{"compound": "low-density a-InGaZnO4 model with ρ = 5.53 g·cm⁻³", "system": "In atom (bonded to 5 O; 3.34 Å from the defect) at interstitial H (charge -1; as a hydroxyl; nearest metals Zn at 2.6 Å, In at 2.8 Å, Ga at 2.9 Å, Ga at 2.9 Å and In at 3.1 Å)", "method": "r²SCAN", "remark": "not checked against measurements; a learned potential made the glass; it may ionize in a larger cell; metals trap two of the electrons, and in HSE06 such forms are almost never as stable as charge +1; without the cell's charged background, about 0.2 eV higher per unit of positive charge; with the core hole its sign may differ", "initial-state In 1s binding-energy shift (relative to its element's mean in the defect-free film) [eV]": 0.28, "initial-state In 1s binding-energy shift (relative to the same atom without the defect) [eV]": 0.11}
{"compound": "the gas-phase dissociative ionization e⁻ + MoCl(NCMe) → MoCl + MeCN⁺ + 2 e⁻", "system": "NCMe: acetonitrile", "method": "B2GP-PLYP-D3(BJ)//ωB97X-D3(BJ)", "remark": "not checked against measurements; a ground state's spin is unsure", "thermochemical threshold energy at 0 K [eV]": 13.52}
{"compound": "amorphous ternary oxide containing gallium and zinc in a mole ratio of 1 to 1", "system": "Zn atom (neighbours O at 1.91, 1.94, 2.00 and 2.13 Å; nearest metal Zn at 2.77 Å; 5.2 Å from the defect) at an O vacancy (charge +1; the missing O was bonded to 1 Ga and 3 Zn; nearest metals Ga at 1.9 Å, Zn at 2.5 Å, Zn at 2.6 Å, Zn at 2.7 Å and Ga at 3.6 Å)", "method": "LAK on r2SCAN geometries", "remark": "not checked against measurements; a learned potential made the glass; the isotropic part lacks core polarization; this form is never the stable one in HSE06", "isotropic ⁶⁷Zn hyperfine coupling [MHz]": 8.1, "principal ⁶⁷Zn hyperfine value (smallest in size) [MHz]": 7.3, "principal ⁶⁷Zn hyperfine value (middle in size) [MHz]": 7.6, "principal ⁶⁷Zn hyperfine value (largest in size) [MHz]": 9.5}
{"compound": "Si28B6P4O75 model of BPSG with three B and two P for every 14 Si", "system": "one H2O molecule, at one cell's lowest site, centred 1.99 Å from the nearest atom of the undisturbed glass, closest contact H to O 1.54 Å", "method": "rev-vdW-DF2 on r2SCAN+rVV10 geometries", "remark": "not checked against measurements; the glass is a bond-switching model", "solution energy (from the free gas, negative if bound) [eV]": -0.90}